Simulation summary

## substitutional Mg on an Al site near the amorphous Al2O3/amorphous InGa3Zn2O8 interface, 0.0 Å from interface 1 in a-InGa3Zn2O8, coordinated by 5 O
HISS results
remark: one site in one model; a metastable level in HSE06; the same calculation in HSE06 missed its lab check
0/-1 CTL referenced to the VBM of amorphous InGa3Zn2O8: 1.16 eV

## an O vacancy with 2 N in place of 2 O beside it near the interface of amorphous HfO2 on amorphous InGa3Zn2O8, 0.2 Å into the amorphous HfO2 from interface 1
HSE06 results
remark: one site in one model; includes a wider rearrangement of the stack; the defect moves or rebonds away from this site; a nearby site is lower; a lower state of another sort isn't counted; this method missed its lab check
+5/+3 CTL referenced to the VBM of amorphous InGa3Zn2O8: 1.29 eV